Computed values

formula  symmetry  case  method  remark  result
the gas-phase ligand exchange MoO2(C2H5)Br + Zn(C2H5)2 → MoO2(C2H5)2 + Zn(C2H5)Br  -  -  r2SCAN-D4 on a saddle from the learned potential OrbMol-v2  not checked against measurements; DFT didn't confirm this saddle  Eel(TS) − ΣE_el(isolated reactants) for the singlet path -25.7 kJ mol⁻¹
Al2SbAs  P-4m2  Ge on Al's site, an ordered alloy  DD-RSH-CAM  a further charge may be stable; this method missed its lab check  most positive thermodynamically stable charge state 1 e; lowest stable charge state 0.00 e
CH3CNC(CH2)CH2 on Co/Si-terminated CoSi2(110)  -  -  RPBE//rev-vdW-DF2  the same calculation in rev-vdW-DF2 missed its lab check; the surface itself rearranges  formation energy E_f with respect to gaseous CH4, NH3 and H2 6.65 eV
amorphous InGaZnO_x (In/Ga/Zn molar ratio 3/1/1)  -  O atom (bonded to 2 In and 1 Zn; 3.51 Å from the defect) at an O vacancy (charge 0; the missing O was bonded to 4 In; nearest metals In at 1.8 Å, In at 1.9 Å, In at 2.3 Å, In at 2.8 Å and Zn at 3.8 Å)  HSE06 on r2SCAN geometries  such values missed their lab check; a learned potential made the glass; the structure isn't a minimum in HSE06; includes a lasting rearrangement of the glass  ¹⁷O NMR quadrupolar coupling parameter C_Q 5.83 MHz
monoclinic P21/c Hf0.5Zr0.5O2 co-doped with Ga (3.12%) and P (3.12%) on the cation sublattice  -  0 GPa, Hf15Zr15GaPO64 quasirandom supercell, single configuration  r2SCAN meta-GGA  not checked against measurements  theoretical energy gap (counting any defect levels) 4.29 eV
quartz (SiO2)  P3_221  Cu at an interstitial site adjacent to an Al atom occupying a Si lattice site, most stable configuration of each charge state  HSE06 hybrid DFT  not checked against measurements  trace of the relaxation volume tensor for q = +1, EF at the VBM 13.4 Å^3; Ω_rel for q = +1 with EF at the conduction-band minimum 30.3 Å^3
aqueous-phase Zr–O bond scission in the ZrO2 cluster model Zr(OH)3-OZr(OH)3 by HO2⁻ without O–O cleavage in the anion  -  pathway with the entering group first bound to the metal, at 1 M etchant with 3 more explicit waters  LC-ωPBE-D3(BJ)/SMD//B3LYP-D4  this method missed its lab check; the metal has fewer neighbors than in many solids, so may react far more easily than its film; the metal may hold too few waters; ωB97M-V's barriers on metals are below measured ones; forms with a further bridge, which can be much lower, were left out  Gibbs free energy of activation ΔG‡ at 25 °C for the greatest climb from the reactants or any previously reached minimum 40.7 kJ mol⁻¹; log10(k_Eyring/s⁻¹) per bond at 25 °C with 1 mol/L etchant 5.7
gas-phase dissociative ionization e⁻ + TeMe(NiPr2) → TeMe + NiPr2⁺ (rearranged) + 2 e⁻  -  -  CCSD(T)//ωB97X-D3(BJ)  not checked against measurements  thermochemical threshold at 0 K 6.40 eV
amorphous InGaZnO_x (In/Ga/Zn molar ratio 3/2/1)  -  O atom (bonded to 3 In at 2.04 to 2.12 Å), quenched structure 5, no defects  HSE06 on r2SCAN geometries  such values missed their lab check; a learned potential made the glass  ¹⁷O NMR quadrupolar coupling parameter C_Q 4.99 MHz
amorphous InGaZnO_x (In/Ga/Zn molar ratio 1/2/1)  -  O atom (of a hydroxyl; neighbours Ga at 1.88 Å (which has 4 O), In at 2.21 Å (6 O); H at 1.000 Å; 1.0 Å from the defect) at interstitial H (charge +1; as a hydroxyl; nearest metals Ga at 2.3 Å, In at 2.6 Å, Ga at 2.8 Å, Ga at 2.8 Å and Ga at 2.9 Å), spectral broadening 1 eV, measured ZnO peak used as the energy calibration standard  r2SCAN with a full core hole  such values missed their lab check; a learned potential made the glass  O K-edge XANES onset energy at σ = 0.25 Mb 533.70 eV; center of gravity of the O K-edge absorption from 528 to 548 eV 539.35 eV; E_peak (O K-edge XAS, peak 1 of 3) 535.5 eV; position of the 2nd of 3 oxygen K-edge absorption peaks 537.7 eV; O K-edge XANES peak position (peak 3 of 3) 539.9 eV
bare AlN(10-10)  -  Ru atom (bonded to 9 C, and to Al of the surface) of intact adsorbed Ru(EtCp)2, coverage 0.59 per nm²  r2SCAN ΔSCF on r2SCAN+rVV10 geometries  not checked against measurements; partly dissociated, with a bond stretched by over 18%; less sure for a transition metal in a compound  core-level Ru 3d5/2 binding-energy shift (relative to Ru bonded to 10 C in gaseous Ru(EtCp)2) -0.45 eV; initial-state part of the Ru 3d5/2 shift (relative to Ru bonded to 10 C in gaseous Ru(EtCp)2) 0.88 eV; final-state (screening) part of the Ru 3d5/2 shift (relative to Ru bonded to 10 C in gaseous Ru(EtCp)2) -1.33 eV
diamond cubic Si  Fd-3m  Au on Si's site next to interstitial vanadium (V, which isn't a vacancy), charge +1, spin 1/2, about C2v symmetry, nucleus: Si with 3 Si at 2.35 to 2.39 Å, 1 V at 2.43 Å and 1 Au at 2.46 Å, 2.43 Å from the atom with the most spin, mean of 2 alike  PBEsol on HSE06 geometries  the ground state is unsure; may be spin-contaminated  site spin magnetisation (Voronoi-cell integration) -0.029 electrons